compound	case	functional	remark	result
adsorbate-free Pt (111) facet	Ru atom (in O3Ru; bonded to 3 O, and to Pt of the surface) of the adsorbed product of the step RuO4 → RuO3* + O*, at a coverage of 0.94/nm²	PBEsol ΔSCF on r2SCAN+rVV10 geometries	its lab check passed, but had no case like this; the program warned about the relaxation's electronic state; its calibration, in a metal, may not carry over; the product may have lower forms; less sure for a transition metal in a compound	Ru 3d5/2 core-electron binding energy (CEBE) from EF on a scale anchored to one measured line 282.02 eV
isolated neutral Mg–Os diatomic system	lowest electronic state found, head-on collision, vs. center-of-mass energy	scalar-relativistic Hartree-Fock	not checked against measurements; lacks spin-orbit coupling, which matters here	distance of closest approach r0 at E = 1 eV 2.176 Å; distance of closest approach r0 at E = 3 eV 1.932 Å; distance of closest approach r0 at E = 10 eV 1.615 Å; distance of closest approach r0 at E = 30 eV 1.319 Å; distance of closest approach r0 at E = 100 eV 1.025 Å
amorphous multicomponent oxide with In, Ga and Zn cations in a mole ratio of 3:2:1	O atom (bonded to 1 In and 2 Ga; 2.85 Å from the defect) at an O vacancy (charge +2; the missing O was bonded to 2 In and 2 Ga; nearest metals In at 2.2 Å, Ga at 2.2 Å, Ga at 2.3 Å, In at 2.4 Å and In at 3.0 Å)	DFT (r2SCAN)	not checked against measurements; a learned potential made the glass; includes a lasting rearrangement of the glass; without the cell's charged background, about 0.2 eV higher per unit of positive charge; with the core hole its sign may differ	O 1s XPS binding energy shift (initial-state approximation) referenced to the mean of all O sites in the defect-free film 0.20 eV; initial-state ΔBE(O 1s) vs. the same atom without the defect 0.33 eV
W(110) (bcc) + 7.9 at./nm² N (random deposition + anneal)	average of 2 samples, 114 Å² surface supercell	DFT (r2SCAN)	-	average W–N bond length between deposited atoms and the substrate 2.01 Å
amorphous oxide of In and Ga in the atomic ratio 1:1	O atom (bonded to 3 In and 1 Ga; 3.37 Å from the defect) at an O vacancy (charge 0; the missing O was bonded to 3 In; nearest metals In at 1.7 Å, In at 1.9 Å, In at 2.6 Å, Ga at 3.4 Å and Ga at 3.5 Å)	DFT (r2SCAN)	such values missed their lab check; a learned potential made the glass; the sign means little, as η is near 1	¹⁷O NMR quadrupolar coupling parameter C_Q -2.50 MHz; EFG asymmetry parameter η 0.92
nitrogen-on-oxygen substitutional defect in amorphous indium-gallium-zinc oxide (In:Ga:Zn molar ratio of 10:1:1)	charge +1, as N bonded to an O, with O bonded to Ga at 1.87 Å, and N bonded to Zn at 2.01 Å, In at 2.20 Å, In at 2.26 Å	DFT (r2SCAN)	a learned potential made the glass	O–N bond distance 1.534 Å; highest defect-mode frequency in the harmonic, fixed-host approximation 740 cm⁻¹; Bader charge q_Bader of that O -0.91 e; Bader charge q_Bader of that N -0.86 e
N on O's site in amorphous Ga-Zn oxide (Ga:Zn = 1:1)	at an O site originally bonded to Ga at 1.92 Å, Ga at 1.96 Å, Zn at 2.00 Å, Zn at 2.21 Å	HISS	a learned potential made the glass; not checked against measurements, and a related check on crystals missed; a single hole may be bound too weakly; one site in one model	charge-state transition level (+/0) under the CBM 2.43 eV; charge-state transition level (0/-) under the CBM 2.11 eV; charge-state transition level (+/0) referenced to the VBM 1.43 eV; charge-state transition level (0/-) referenced to the VBM 1.76 eV
cod adsorbed on Si-terminated IrSi(011) (axes b < a < c)	cod: 1,5-cyclooctadiene	detailed balance with unit sticking on rev-vdW-DF2	this method missed its lab check on binding energies	log10(k_des/s⁻¹) at 200 °C 0.4; log10(k_des/s⁻¹) at 300 °C 3.7; log10(k_des/s⁻¹) at 400 °C 6.1